V_Ga near the interface of Al2O3 with the As-terminated (001) face of In0.5Ga0.5As, 5.4 Å into In0.5Ga0.5As from interface 2, lower As-terminated (001) In0.5Ga0.5As against Al2O3, site bonded to 4 As by TASK (remark: one site in one model; a metastable level in HSE06; the defect moves or rebonds away from this site; includes a wider rearrangement of the stack; not converged with the cell's size; the same calculation in HSE06 missed its lab check) -> E_t − E_v (+1/0), In0.5Ga0.5As 0.35 eV